First-principles data

La3IrCd3 (R-3), (14-50) surface plane
functional: r2SCAN
workfunction: 3.00 eV

Ca2CdP2 (Cmc21)
functional: r2SCAN+rVV10
modulus of elasticity in shear: 35 GPa
modulus of elasticity: 86 GPa